Calculated properties

short-circuited Ir/o-Hf0.5Zr0.5O2/Ir heterostructure (polar Pca2_1 phase, all layers (111)-oriented), 6 cation planes thick, ordered alloy, fcc Ir strained to fit the film, abrupt single-domain model, polarization counted from cubic fluorite, at the interface that the polarization points toward
functional: r²SCAN+rVV10
remark: not checked against measurements
areal density of contacts from the film's O to the electrode's Ir: 6.6 per nm²
shortest length of contacts from the film's O to the electrode's Ir: 2.03 Å
mean length of contacts from the film's O to the electrode's Ir: 2.08 Å
areal density of contacts from the film's Zr to the electrode's Ir: 15.5 per nm²
shortest length of contacts from the film's Zr to the electrode's Ir: 2.88 Å
mean length of contacts from the film's Zr to the electrode's Ir: 3.31 Å